DFT results

| Compound | Symmetry | Theory | Result | observed |
|---|---|---|---|---|
| Ba3O11Tc2Ti2 | P2/m | r2SCAN+U | calculated density 6.45 g cm⁻³; signed distance to the hull of all other phases (positive above) 42 meV/atom | - |
| hexagonal F4KLa | P-6 | r2SCAN | calculated density 4.55 g cm⁻³; signed distance to the hull of all other phases (positive above) 5 meV/atom; atomisation energy per atom 5.40 eV per atom | - |
| Lu2ScTl3 | P4/mmm | r2SCAN | calculated density 11.41 g cm⁻³; signed distance to the hull of all other phases (positive above) 16 meV/atom; atomisation energy per atom 3.48 eV per atom; DOS at E_F 0.58 per eV per atom | - |
| OSr | P3m1 | r2SCAN | calculated density 4.50 g cm⁻³; atomisation energy per atom 5.13 eV per atom | OSr (Fm-3m): density = 5.02 g/cm³, cohesive energy = 247 kcal/mol (298 K) |